| compound | symmetry | case | method | lowest optical phonon at the zone centre (negative if imaginary) [cm⁻¹] | mean lattice thermal conductivity at 300 K [W/(m K)] | lattice thermal conductivity across the c axis at 300 K [W/(m K)] | lattice thermal conductivity along the c axis at 300 K [W/(m K)] | mean lattice thermal conductivity at 300 K with a single isotope of each element [W/(m K)] |
|---|---|---|---|---|---|---|---|---|
| Li4NCl | R-3m | +0.5% biaxial strain in the (0001) plane | DFT-PBEsol | 136.5 | 3.020 | 3.263 | 2.536 | 3.053 |